First-principles data

spin-polarised G0W0 from r2SCAN gives trigonal PbMn2O6 in P-31m, #162 (start: r²SCAN) a lowest empty d level relative to the conduction band minimum (G0W0 on top of r²SCAN) of 0.00 eV.
spin-polarised G0W0 from r2SCAN gives NiHfF7 in P21 (start: r²SCAN) a lowest empty d level relative to the conduction band minimum (G0W0 on top of r²SCAN) of 0.00 eV.
spin-polarised G0W0 from r2SCAN predicts that triclinic CuWO4 (start: r²SCAN) has a lowest empty d level relative to the conduction band minimum (G0W0 on top of r²SCAN) of 0.00 eV.
spin-polarised G0W0 from r2SCAN predicts that rhombohedral CaVO2 in R-3m, #166 (start: r²SCAN) has a lowest empty d level relative to the conduction band minimum (G0W0 on top of r²SCAN) of 0.06 eV.